First-principles data

r2SCAN+D3(BJ)-ATM predicts that the Rh_Al defect in chalcopyrite AgAlSe2 (substituted fraction x = 1/8) has a net spin magnetic moment per cell of 2 μB and a maximum local spin moment of 1.169 μB. r2SCAN predicts that the Zr_Y defect in YRh2GaSi [P4/nmm, No. 129] (substituted fraction x = 1/8) has a lattice parameter along the a axis of 4.015 Å, a lattice parameter c of 10.42 Å, an average distance from the impurity site to the 16 nearest atoms of 3.139 Å and a relative change in mean atomic volume of -0.758 %. WC predicts that the (110) surface of NiBiO4 [I41md] (4.7 Å film) has a maximum local spin moment of 0.697 μB. BLYP+D3(BJ) predicts that an ultrathin sheet of LaFI2 [P63/mmc, No. 194] (4 monolayers) has a cleavage energy of 0.52 J m⁻². PBEsol+DMFT predicts that a neutral Y-on-Mg antisite (next to 10 Mg, 1 Mn and 1 Y) in Mg14YMn [P-6m2] (32-atom cell) has a largest long-lived d-shell local moment in the paramagnetic state of 3.608 μB and a maximum short-time (τ = 0) d-shell moment of 3.692 μB. BEEF-vdW gives Au substituting for Pd (site 1 of 4) in CoPdNi [P3m1] (8.33% Au) a density of states N(E) averaged over approximately E_F ± 0.4 eV of 1.224 states/eV per atom, a near-E_F spin polarization of -65.69 %, a net spin magnetic moment per cell of 31.94 μB and a maximum local spin moment of 1.833 μB. rMS-RPBEl predicts that YAlO3 [Pnma, No. 62] has a theoretical bandgap energy of 6.10 eV. r2SCAN gives TiNiCuAl (110) [F-43m, No. 216] (4.2 Å thin film) a mean NN distance of 2.400 Å, a film thickness (nucleus to nucleus) of 2.097 Å and a separation of the closest pair of atoms of 2.349 Å. PBEsol gives S substituting for O (site 7 of 8) in AgNb3O8 [Cm] (1 in 24) a substitutional energy of 3.68 eV. r2SCAN predicts that Sr2CoVO6 [Fm-3m] has a ΔE_f of -2.62 eV per atom. PET-OMat-S (machine-learned potential) predicts that V3Mn2Fe (110) [P4/mmm, No. 123] (8.0 Å thin film) has a surface energy σ of 2.78 J m⁻². HSE06 predicts that BaC2 [C2/c, No. 15] has a theoretical bandgap energy of 3.26 eV. LDA predicts that the (11-20) surface of HgGaSbTe [R3m] (4.4 Å film) has an ionisation energy of 5.28 eV. HSE06 gives the (010) surface of Sr2Pt2In [C2/c] (8.9 Å film) a work function Φ of 3.06 eV. PET-MAD-S 1.6 (machine-learned potential) gives a neutral Ca vacancy in SrCaRu2Ge2 [P4mm] (24-atom cell, from the pure elements) a ΔE_f of 2.16 eV. PET-OMat-S (machine-learned potential) predicts that CrB-type YGe (110) (7.9 Å thin film) has a surface energy σ of 1.29 J m⁻². r2SCAN predicts that FeBi2 (101) [I4/mcm, No. 140] (4.4 Å thin film) has a work function Φ of 3.87 eV. HSEsol gives the (100) surface of MnFeCoNi [I-4m2] (5.2 Å film) a theoretical bandgap energy of 0.00 eV. PBEsol predicts that NbMo (110) [Fd-3m, No. 227] (9.0 Å thin film) has a surface energy σ of 2.77 J m⁻². PBEsol gives AuAg2In (10-10) [P-3m1, No. 164] (13.1 Å thin film) a surface energy σ of 0.53 J m⁻². PBEsol predicts that Fe8Al3 [R-3m, No. 166] has a net magnetization of 1.44 Bohr magnetons per atom. HSE06 gives Sc5AsSe4 [Immm] (remark: doubtful: it includes the strain energy of another functional's geometry) a ΔE_f of -1.74 eV per atom. PBEsol+DMFT predicts that Mn2HfSnO6 [R3] has a largest long-lived d-shell local moment in the paramagnetic state of 4.843 μB and a maximum short-time (τ = 0) d-shell moment of 4.859 μB. LDA predicts that Ga2AlSb3 [P63mc, No. 186] has a theoretical energy gap between occupied and unoccupied states of 0.111 eV.